With rev-vdW-DF2, we obtain for Al(C2H5)F adsorbed on Al/Ru-terminated RuAl(110) a shortest Al-Ru distance (adsorbate Al, surface Ru) of 2.44 Å, a shortest bond between an Al atom of the adsorbate and an Al atom of the surface of 2.85 Å, a shortest C-Ru distance (adsorbate C, surface Ru) of 2.37 Å, a d_Al–C of the adsorbed species of 2.19 Å, a length of the longest C-H bond within the adsorbed species of 1.11 Å and a d(C–C) in the adsorbate of 1.54 Å.